Calculated properties

Formula	Space group	System	Functional	Remark	Result
In-P bond oxidation in an aqueous medium with HO2⁻ as the oxidant (InP represented by an In(OH)2(H2O)-PH2 cluster)	-	3 further explicit waters, etchant at 1 mol/L, multistep oxidation	ωB97M-V/SMD//B3LYP-D4	this method missed its lab check; probably too high, as this functional overestimates saddles with a long O-O bond; includes the metal's uptake of water; the metal may hold too few waters	Gibbs energy of the first transition state relative to the separated reactants (P-O forms, O-O breaks and 2 H transfers, 25 °C) 79.1 kJ/mol
wurtzite-structure AlN with 8.33% of its cation sites occupied by Gd	-	stress-free, one quasi-random Al44Gd4N48 cell, single domain	HSE	not checked against measurements	elastic constant C11 354 GPa; elastic constant C12 139 GPa; elastic constant C13 116 GPa; elastic constant C33 331 GPa; elastic constant C44 107 GPa
a-InGaZnO (In:Ga:Zn = 1:1:4)	-	Zn atom (bonded to 4 O; to 5 O without the defect; 1.99 Å from the defect) at an O vacancy (charge +2; the missing O was bonded to 1 In and 3 Zn; nearest metals Zn at 2.0 Å, Zn at 2.3 Å, In at 2.4 Å, Zn at 2.6 Å and Zn at 3.3 Å)	r²SCAN	such values missed their lab check; a learned potential made the glass	quadrupole coupling C_Q of ⁶⁷Zn 14.4 MHz; field-gradient asymmetry η 0.89
OH-terminated α-quartz SiO2(0001) with 9.7 geminal OH groups per nm²	-	ordered monolayer of the aminosilane C16H37NSi (O-H* + R-SiMe2(NMe2) → O-SiMe2R* + HNMe2, R = dodecyl), 3.25 molecules per nm², 2 per cell	rev-vdW-DF2	-	number of gauche bonds in the tails 0 per cell; mean number of bonds to the surface 1 per molecule; mean bond length from the molecule's Si to the surface's O 1.69 Å
(2×1)-reconstructed Si(100) surface with each dimer atom capped by one Cl	-	surface Si atom (bonded to 3 Si, and to C of the adsorbate; 1.9 Å below the adsorbate-free surface's top heavy atom) beside reacted AlEt3 (split into C4H10AlCl (with Cl from the slab, with no bond to the surface) and C2H5 (on Si)), coverage 0.85 per nm²	r2SCAN ΔSCF on r2SCAN+rVV10 geometries	its lab check passed, but had no case like this; other products may be lower	core-level Si 2p3/2 binding energy (from the vacuum level of the adsorbate-free surface, calibrated to one measured line) 104.91 eV; core-level Si 2p3/2 binding-energy shift (relative to the substrate's own line) -0.02 eV; initial-state part of the Si 2p3/2 shift (relative to the substrate's own line) -0.24 eV; final-state (screening) part of the Si 2p3/2 shift (relative to the substrate's own line) 0.22 eV
Ti(N(CH3)2)2(NH2)Cl adsorbed on N/Ti-terminated TiN(100)	-	-	optB88-vdW//rev-vdW-DF2	the same calculation in rev-vdW-DF2 missed its lab check	formation energy (against Ti(s), CH4(g), NH3(g), HCl(g) and H2(g)) -2.98 eV
Si0.5Ge0.5(100) (2×1) reconstruction with one H on each atom of the dimers	-	etch step (*Si)2(*SiH)GeF + HF(g) + H2O(g) → (*Si)2GeF2 + *SiH2 + H2O(g) (HF breaking the Ge-Si dimer bond, with H2O as the proton's relay), at a site where one Ge atom starts bonded to F at 1.76, Si at 2.40, Si at 2.41, Si at 2.45 Å, 1.22 nm² cell	r2SCAN+rVV10	one random arrangement of the alloy	zero-point correction to the activation barrier (from the adsorbed state) -0.09 eV; zero-point correction to the transition-state energy (relative to the separated reactants) 0.09 eV; zero-point correction to the co-adsorption energy of both molecules before reaction 0.18 eV; zero-point correction to the reaction energy (from the separated reactants to the separated products) 0.02 eV
molybdenum silicide MoSi2	I4/mmm	isolated 1.13 nm thick (110) slab, 5 atomic layers, with 5.6 F atoms/nm² adsorbed in an ordered layer on the top face, 300 K, current along [1-10]	RPBE on rescaled r2SCAN geometries	not checked against measurements	ballistic conductance per width 3.75 G₀/nm; ballistic conductance per cross-sectional area 0.254 ×10¹⁵ S/m²; ratio to the bulk's ballistic conductance per area 2.20; ratio to the bulk's conductivity (at the same constant relaxation time) 1.42; ratio to the clean film's ballistic conductance (along the same crystal direction) 0.662
yttrium aluminum nitride YAl3N4	Cm	La(Y) center, an ordered alloy	DD-RSH-CAM	-	distance from the La atom to its nearest neighbour, N (charge +2) 2.21 Å; displacement of the La atom from the lattice site (charge +2) 0.31 Å; distance from the La atom to its nearest neighbour, N (charge +1) 2.19 Å; displacement of the La atom from the lattice site (charge +1) 0.17 Å; distance from the La atom to its nearest neighbour, N (charge 0) 2.22 Å; displacement of the La atom from the lattice site (charge 0) 0.03 Å
a-InGaZnO (In:Ga:Zn = 1:3:6)	-	O atom (bonded to 1 In and 2 Zn; 3.36 Å from the defect) at interstitial H (charge -1; as a hydroxyl; nearest metals Zn at 2.4 Å, Zn at 2.7 Å, In at 2.7 Å, In at 2.7 Å and In at 2.8 Å)	r²SCAN	such values missed their lab check; a learned potential made the glass; metals trap two of the electrons, and in HSE06 such forms are almost never as stable as charge +1; includes a lasting rearrangement of the glass	quadrupole coupling C_Q of ¹⁷O 5.30 MHz; field-gradient asymmetry η 0.28
a-InGaZnO (In:Ga:Zn = 2:1:1)	-	O atom (bonded to 1 In, 1 Ga and 1 Zn; 2.49 Å from the defect) at an O vacancy holding one H (charge -1; as H on metal; the missing O was bonded to 2 In and 1 Ga; nearest metals Ga at 1.5 Å, In at 1.7 Å, In at 2.3 Å, Ga at 3.8 Å and In at 3.9 Å)	LAK on r2SCAN geometries	such values missed their lab check; a learned potential made the glass; metals trap two of the electrons, and in HSE06 such forms are almost never as stable as charge +1	quadrupole coupling C_Q of ¹⁷O 5.62 MHz
pristine tungsten (110) substrate	-	Cl atom (in Cl4Ta; bonded to Ta, and to W of the surface; one of 3 alike) of reacted TaCl5 (split into Cl4Ta (on W) and Cl (on W)), coverage 0.88 per nm²	PBEsol ΔSCF on r2SCAN+rVV10 geometries	not checked against measurements; other products may be lower	core-level Cl 2p3/2 binding-energy shift (relative to Cl bonded to Ta in gaseous TaCl5, the mean over its unlike such atoms, after adding the adsorbate-free surface's work function) -2.03 eV
Ni + Cu system (two neutral atoms in free space)	-	lowest electronic state found, relative to the separate atoms	scalar-relativistic CCSD(T)	not checked against measurements	interaction energy (0.8 Å apart) 230.3 eV; interaction energy (0.9 Å apart) 138.8 eV; interaction energy (1 Å apart) 83.16 eV; interaction energy (1.1 Å apart) 50.10 eV; interaction energy (1.3 Å apart) 18.18 eV; interaction energy (1.4 Å apart) 10.57 eV
ullmannite-type PdSbTe	-	r2SCAN structure	r2SCAN + SOC + Boltzmann transport with a constant mean free path	the same calculation in r2SCAN missed its lab check; the mean Hall coefficient's sign depends on the scattering that is assumed	ordinary weak-field Hall coefficient at 295 K (negative if electron-like) 0.903 ×10⁻¹⁰ m³/C
bixbyite In2O3	Ia-3	Cr on In's site, in its lowest form at each charge	HSE	not checked against measurements	relaxation volume (charge +2, Fermi level at the valence band top) -6.7 Å³; relaxation volume (charge +2, Fermi level at the conduction band bottom) 5.2 Å³
gas-phase ion-pair dissociation e⁻ + WH6 → WH5⁺ (rearranged) + H⁻ + e⁻	-	-	ωB97M-V//ωB97X-D3(BJ)	not checked against measurements	thermochemical threshold energy at 0 K 10.44 eV